Calculated properties

Within HSE06 hybrid DFT, the (11-20) surface of BaCaIrGa in R3m (6.5 Å film) is found to have a theoretical band gap of 0.00 eV.
The (100) surface of CaMg2Cu2 in I4/mmm (6.2 Å film) was studied in r2SCAN meta-GGA, where its theoretical band gap equals 0.00 eV.
the (112̄0) rhombohedral InSbSe₂ surface in No. 166 (14.6 Å film) was studied in HSEsol, where its theoretical band gap equals 0.00 eV.
Within HSE06 hybrid DFT, the (101̄0) hexagonal MgNi₂In surface in No. 194 (11.1 Å film) is found to have a theoretical band gap of 0.00 eV.
Mg2Zn3S4Se in Cm was studied in OFR2, where its theoretical band gap equals 2.23 eV.
Ta3NbCo4P4 in Pm was studied in r2SCAN meta-GGA, where its theoretical band gap equals 0.00 eV.
The (10-10) surface of LaPtPdIn in P63mc (8.0 Å film) was studied in HSE06 hybrid DFT, where its theoretical band gap equals 0.00 eV.
trigonal CaMg₂SbAs in No. 156 was studied in PBEsol+D3(BJ), where its theoretical band gap equals 0.95 eV.